Calculated properties

Compound & Case & Method & Remark & Adsorption energy before reaction (negative if bound) [eV] \\
\hline
α-cristobalite SiO2(101) surface with a single-silanol density of 4.9 nm⁻² & reaction O-Co(C5H5)* + MeOH → O-Co(OMe)* + CpH (co-reactant's ligand exchange; following O-H* + CoCp2 → O-Co(C5H5)* + CpH; the grafted Co is bonded to one O and one OH of the surface), 1.63 nm² simulation cell & RPBE//r2SCAN+rVV10 & not checked against measurements; its electronic state is in doubt; the reference surface isn't in its lowest form; the reference surface relaxed to a lower form & -0.62 \\